First-principles data

formula  symmetry  case  theory  remark  result
AsSeBr  R3m  -  rev-vdW-DF2  -  density 4.947 g/cm³; mean distance to the nearest neighbour 2.698 Å; lattice constant a 3.781 Å; lattice constant c 19.02 Å; mean distance from the As site to its 6 nearest neighbours 2.736 Å
TaNbCo4Al6  I4/mmm  -  r2SCAN+SOC  -  volume 13.0 Å³ per atom
delafossite PdCoO2  R-3m  +1.5% uniaxial strain along [0001]  WC  -  density of states within about 0.2 eV of the Fermi level 0.197 states/eV per atom; mean Fermi velocity 4.462 10⁵ m/s
AlB4N3P2  R3m  ε_biax = -2% in the (0001) plane  DFT-r2SCAN  without LO-TO splitting  highest zone-center phonon frequency 1117 cm⁻¹